First-principles data

HSE06 (partly with r2SCAN force constants) + T-matrix and Boltzmann transport run on cubic boron nitride, N-site H, charge state -2, off-site H (interstitial–vacancy-like), free-carrier scattering neglected, defect concentration 1×10²⁰ cm⁻³ (remark: the same calculation in r2SCAN missed its lab check on dopants that give free carriers; from a small supercell, whose images affect the defect strongly) finished: mean phonon-defect scattering rate from the mass change alone (3 THz) = 0.022 ns⁻¹, mean phonon-defect scattering rate from the mass change alone (4 THz) = 0.068 ns⁻¹, mean phonon-defect scattering rate from the mass change alone (6 THz) = 0.33 ns⁻¹, mean phonon-defect scattering rate from the mass change alone (8 THz) = 1.0 ns⁻¹, mean phonon-defect scattering rate from the mass change alone (12 THz) = 4.4 ns⁻¹, mean phonon-defect scattering rate from the mass change alone (16 THz) = 16 ns⁻¹
r2SCAN + T-matrix and Boltzmann transport run on cubic indium monophosphide (space group F-43m), In-site Mg, [defect] = 1×10²⁰ cm⁻³, q = -1, ignoring scattering from mobile carriers (remark: this method missed its lab check on dopants that give free carriers; the change in the bonds probably reaches beyond the atoms calculated) finished: mean phonon-defect scattering rate from the mass change alone (0.5 THz) = 0.030 ns⁻¹, mean phonon-defect scattering rate from the mass change alone (1 THz) = 0.55 ns⁻¹, mean phonon-defect scattering rate from the mass change alone (1.5 THz) = 3.6 ns⁻¹, mean phonon-defect scattering rate from the mass change alone (2 THz) = 16 ns⁻¹, mean phonon-defect scattering rate from the mass change alone (3 THz) = 91 ns⁻¹
HSE06 (partly with r2SCAN force constants) + T-matrix and Boltzmann transport run on ZnInGaO4 (space group R3m), Pt on In's site, ordered model, charge +1, no free-carrier scattering, 1e20 defects/cm³ (remark: the same calculation in r2SCAN missed its lab check on dopants that give free carriers; the real, disordered material conducts heat much less well) finished: mean phonon-defect scattering rate from the mass change alone (0.5 THz) = 0.0073 ns⁻¹, mean phonon-defect scattering rate from the mass change alone (1 THz) = 0.13 ns⁻¹, mean phonon-defect scattering rate from the mass change alone (1.5 THz) = 0.91 ns⁻¹, mean phonon-defect scattering rate from the mass change alone (2 THz) = 7.7 ns⁻¹, mean phonon-defect scattering rate from the mass change alone (3 THz) = 17 ns⁻¹, mean phonon-defect scattering rate from the mass change alone (4 THz) = 32 ns⁻¹
PBEsol (partly with r2SCAN force constants) + T-matrix and Boltzmann transport run on bixbyite In2O3 (space group Ia-3), Li on In's site, C2-symmetric In site, charge -2, no free-carrier scattering, 1e20 defects/cm³ (remark: the same calculation in r2SCAN missed its lab check on dopants that give free carriers; the change in the bonds probably reaches beyond the atoms calculated; rough, as an atom is too loosely held to be harmonic) finished: mean phonon-defect scattering rate from the mass change alone (0.5 THz) = 0.015 ns⁻¹, mean phonon-defect scattering rate from the mass change alone (1 THz) = 0.21 ns⁻¹, mean phonon-defect scattering rate from the mass change alone (1.5 THz) = 0.98 ns⁻¹, mean phonon-defect scattering rate from the mass change alone (2 THz) = 2.8 ns⁻¹, mean phonon-defect scattering rate from the mass change alone (3 THz) = 11 ns⁻¹, mean phonon-defect scattering rate from the mass change alone (4 THz) = 35 ns⁻¹
r2SCAN + T-matrix and Boltzmann transport run on wurtzite beryllium monoxide (space group P6_3mc), O-site As, [defect] = 1×10²⁰ cm⁻³, q = -1, ignoring scattering from mobile carriers (remark: this method missed its lab check on dopants that give free carriers; the change in the bonds probably reaches beyond the atoms calculated) finished: mean phonon-defect scattering rate from the mass change alone (3 THz) = 3.2 ns⁻¹, mean phonon-defect scattering rate from the mass change alone (4 THz) = 16 ns⁻¹, mean phonon-defect scattering rate from the mass change alone (6 THz) = 280 ns⁻¹, mean phonon-defect scattering rate from the mass change alone (8 THz) = 150 ns⁻¹, mean phonon-defect scattering rate from the mass change alone (12 THz) = 54 ns⁻¹, mean phonon-defect scattering rate from the mass change alone (16 THz) = 77 ns⁻¹
HSE06 (partly with r2SCAN force constants) + T-matrix and Boltzmann transport run on alpha-Al2O3 (space group R-3c), N on O's site, neutral, 1 unpaired electron, 1e20 defects/cm³ (remark: the same calculation in r2SCAN missed its lab check; leaves out scattering by the defect's spin or reorientation) finished: mean phonon-defect scattering rate from the mass change alone (2 THz) = 0.00038 ns⁻¹, mean phonon-defect scattering rate from the mass change alone (3 THz) = 0.0019 ns⁻¹, mean phonon-defect scattering rate from the mass change alone (4 THz) = 0.0060 ns⁻¹, mean phonon-defect scattering rate from the mass change alone (6 THz) = 0.031 ns⁻¹, mean phonon-defect scattering rate from the mass change alone (8 THz) = 0.072 ns⁻¹, mean phonon-defect scattering rate from the mass change alone (12 THz) = 2.2 ns⁻¹
r2SCAN + T-matrix and Boltzmann transport run on zinc-blende Ge0.5Si0.5, Ge-site W, ordered supercell, q = 0, 2 unpaired spins, defect density 1e20 cm⁻³ (remark: this method missed its lab check; leaves out scattering by the defect's spin or reorientation; the real, disordered material conducts heat much less well) finished: mean phonon-defect scattering rate from the mass change alone (0.5 THz) = 0.024 ns⁻¹, mean phonon-defect scattering rate from the mass change alone (1 THz) = 0.50 ns⁻¹, mean phonon-defect scattering rate from the mass change alone (1.5 THz) = 4.5 ns⁻¹, mean phonon-defect scattering rate from the mass change alone (2 THz) = 53 ns⁻¹, mean phonon-defect scattering rate from the mass change alone (3 THz) = 56 ns⁻¹, mean phonon-defect scattering rate from the mass change alone (4 THz) = 36 ns⁻¹
HSE06 (partly with r2SCAN force constants) + T-matrix and Boltzmann transport run on m-hafnium dioxide, Hf-site C, neutral, off-site C, vacancy–interstitial-like, defect concentration 1×10²⁰ cm⁻³ (remark: the same calculation in r2SCAN missed its lab check; the host's anharmonic force constants fit less well than usual) finished: mean phonon-defect scattering rate from the mass change alone (1.5 THz) = 0.84 ns⁻¹, mean phonon-defect scattering rate from the mass change alone (2 THz) = 2.5 ns⁻¹, mean phonon-defect scattering rate from the mass change alone (3 THz) = 14 ns⁻¹, mean phonon-defect scattering rate from the mass change alone (4 THz) = 38 ns⁻¹, mean phonon-defect scattering rate from the mass change alone (6 THz) = 53 ns⁻¹, mean phonon-defect scattering rate from the mass change alone (8 THz) = 17 ns⁻¹